{"compound": "Ag3NbS2Te2", "space_group": "C2", "method": "PET-OMat-S (machine-learned potential)", "volume [Å³/atom]": 28.0}